crystal  symmetry  case  theory  remark  result
Zr<sub>4</sub>CoGa  P4/mcc, tetragonal  neutral Ga<sub>Co</sub>, calculated in a cell of 24 atoms  BEEF-vdW  -  near-Fermi-level density of states (DOS, window half-width ≈ 0.4 eV) 1.248 states/eV per atom
SrPtGa  P-6m2, hexagonal  neutral C<sub>i</sub>, supercell size: 24 atoms, reference: pure elements  r2SCAN  doubtful  formation energy E<sub>f</sub> 2.25 eV
GaAl<sub>7</sub>P<sub>4</sub>As<sub>4</sub>  Cm, monoclinic  -  r2SCAN  -  heat of formation -0.66 eV per atom
delafossite AgInO2  R-3m  Sc substituting for In, 1 in 7  PBEsol  -  substitutional energy -4.73 eV
Ta2MoN3  P-62m  (10-11) surface, 9.7 Å film  HSEsol  doubtful: it includes the strain energy of another functional's geometry  surface energy σ 2.29 J/m^2
CoNi2  C2/c  (110) surface, 10.6 Å film  GAM  -  calculated E<sub>gap</sub> 0.00 eV
HfPd<sub>2</sub>Au<sub>6</sub>  -  (100)-cut slab, with a thickness of about 12 Å, orientation given in the ordered crystal's own axes  WC  -  near-Fermi-level density of states (DOS, window half-width ≈ 0.2 eV) 0.446 states/eV per atom
ZrPd<sub>14</sub>Au  P4/mmm, tetragonal  neutral Au<sub>Pd</sub> (site 5 of 5), calculated in a cell of 32 atoms  PBEsol  -  near-Fermi-level density of states (DOS, window half-width ≈ 0.4 eV) 1.135 states/eV per atom
CsNaTlBi  R3m, rhombohedral  Se<sub>Bi</sub>, sublattice concentration 1/8  r2SCAN  -  mean dopant–neighbour distance over the 6 closest atoms 3.220 Å; ΔV<sub>atom</sub>/V<sub>atom</sub> -1.550 %
Cs<sub>2</sub>ZnPo<sub>2</sub>  C2/c, monoclinic  Cd<sub>Zn</sub>, sublattice concentration 1/6  PBEsol  -  lattice parameter a 10.78 Å; b 15.40 Å; cell parameter along the c axis 7.346 Å; mean dopant–neighbour distance over the 4 closest atoms 2.915 Å; ΔV<sub>atom</sub>/V<sub>atom</sub> 1.055 %
MoO2  Fm-3m  -  HSE06  -  total magnetic moment per atom 0.67 μB/atom
In2Al2N3P  Pm  neutral In-on-P antisite (next to 2 Al and 2 In), 32-atom cell, from the pure elements  vdW-DF-cx  doubtful: it includes the strain energy of another functional's geometry  formation energy E<sub>f</sub> 2.40 eV
LuWN3  R3c  -  PBEsol  -  heat of formation -1.05 eV per atom
In<sub>2</sub>GaAl<sub>3</sub>P<sub>6</sub>  C2, monoclinic  neutral V<sub>P</sub> (next to 2 Al and 2 In), calculated in a cell of 36 atoms  HSE06  doubtful: the moment doesn't fit the electron count, so bands are partly filled on this k-mesh  calculated largest E<sub>g</sub> near the Fermi energy 0.985 eV; calculated energy gap between occupied and unoccupied states 0.000 eV; net spin magnetisation per cell 0.750 μ_B; largest atomic spin magnetic moment 0.082 μ_B
In2GaAl3Sb6  P-4m2  neutral Al interstitial, 24-atom cell, from the pure elements  SevenNet-0 (machine-learned potential)  -  formation energy E<sub>f</sub> 1.41 eV
TiSn<sub>4</sub>S<sub>9</sub>Se  Cm, monoclinic  2D sheet, number of layers: 1  rVV10  -  calculated smallest direct gap 0.592 eV
La<sub>4</sub>Zn<sub>3</sub>Si<sub>5</sub>  P-6m2, hexagonal  Cu<sub>Zn</sub> (site 1 of 2), sublattice concentration 1/9  optB88-vdW  -  near-Fermi-level density of states (DOS, window half-width ≈ 0.4 eV) 0.461 states/eV per atom
Hf<sub>5</sub>In<sub>3</sub>(110) surface  P4/mmm, tetragonal  4.3 Å thick layer  BLYP  -  calculated E<sub>gap</sub> 0.00 eV
Pd<sub>5</sub>PtAl<sub>2</sub>  I4/mmm, tetragonal  -  r2SCAN  -  heat of formation -0.63 eV per atom
cubic titanium trialuminide  -  Ta<sub>Ti</sub>, sublattice concentration 1/8  SevenNet-0 (machine-learned potential)  -  substitutional energy 0.41 eV
RbAuSeS<sub>2</sub>  C2/c, monoclinic  -  WC  doubtful: it includes the strain energy of another functional's geometry  heat of formation -0.44 eV per atom
WMo<sub>3</sub>S<sub>6</sub>Te<sub>2</sub>  Pm, monoclinic  neutral V<sub>Mo</sub> (site 3 of 3), supercell size: 24 atoms, reference: pure elements  PET-OMAD-S (machine-learned potential)  doubtful: it includes the strain energy of another functional's geometry  formation energy E<sub>f</sub> 5.35 eV
tetragonal perovskite SRO  I4/mcm, tetragonal  P<sub>Ru</sub>, sublattice concentration 1/8  r2SCAN  -  near-Fermi-level density of states (DOS, window half-width ≈ 0.4 eV) 0.251 states/eV per atom; spin polarization near E<sub>F</sub> -71.26 %; net spin magnetisation per cell 13 μ_B; largest atomic spin magnetic moment 1.294 μ_B
La<sub>2</sub>PdZn(010) surface  P2<sub>1</sub>/m, monoclinic  9.2 Å thick layer  r²SCAN+SOC  doubtful: it includes the strain energy of another functional's geometry  surface energy σ 0.89 J/m^2
cubic BaSnO3  Pm-3m  Ca substituting for Sn, 1 in 8  PBEsol  doubtful: the moment doesn't fit the electron count, so bands are partly filled on this k-mesh  net spin magnetisation per cell 0.683 μ_B; largest atomic spin magnetic moment 0.049 μ_B
Al12CoNi2  C2/m  -  r2SCAN  -  V/N 15.0 Å^3/atom
Ba<sub>6</sub>Sc<sub>3</sub>AlO<sub>12</sub>  Amm2, orthorhombic  -  r2SCAN  -  hole effective mass m<sub>h</sub>* harmonically averaged over directions 1.486 m_e; enthalpy of mixing ΔH<sub>mix</sub> from the I4/mmm end members Ba<sub>3</sub>Al<sub>2</sub>O<sub>6</sub> and Ba<sub>3</sub>Sc<sub>2</sub>O<sub>6</sub> -0.029 meV atom⁻¹
GaAlAsSb(010) surface  Pmm2, orthorhombic  6.3 Å thick layer  HISS  -  valence band maximum below the vacuum level 5.34 eV
ScIrCoSn  F-43m, cubic  -  PBEsol+DMFT  -  maximum long-time d-shell magnetic moment in the paramagnetic phase 0.885 μ_B; highest instantaneous on-site magnetic moment of the d electrons 1.551 μ_B; quasi-particle mass in units of the bare band mass 2.809
Y5Pt2Ag  I4/mcm  neutral Y-on-Ag antisite, 32-atom cell, from the pure elements  r2SCAN  -  formation energy E<sub>f</sub> 1.69 eV
Ti<sub>2</sub>CuAl<sub>3</sub>  P6<sub>3</sub>/mmc, hexagonal  -  PBEsol+DMFT  -  maximum long-time d-shell magnetic moment in the paramagnetic phase 0.372 μ_B; highest instantaneous on-site magnetic moment of the d electrons 1.683 μ_B; quasi-particle mass in units of the bare band mass 1.302
MgZnLa<sub>2</sub>Sn<sub>2</sub>  Immm, orthorhombic  -  PBEsol  doubtful: it relaxed to a cell whose proportions differ from the given one's by over 8%  transverse elastic wave velocity in the polycrystal 2.344 km/s; Debye temperature derived from elastic moduli 259.8 K